Computed values

PBE+D3(BJ) predicts that hexagonal Sc$_2$CuS$_3$Se (space group P$\bar{6}$m2) (uniaxially strained by +0.75% along [11$\bar{2}$0]) has an electronic density of states near the Fermi level (within about 0.2 eV) of 0.326 states/eV per atom, a spin polarization near E$_F$ of -44.95 %, a largest on-site spin moment of 0.152 Bohr magnetons, an E(ε) − E(0) of 0.284 meV per atom and a uniaxial stress (tension positive) of 0.634 GPa.